First-principles data

When Ga5As4Sb (Imm2, no. 44) is calculated with PET-OMAD-S (machine-learned potential), the ΔE_f is -0.26 eV per atom.
When CGeSi3 (R3m, no. 160) is calculated with HSE06 (remark: doubtful: it includes the strain energy of another functional's geometry), the ΔE_f is 0.39 eV per atom.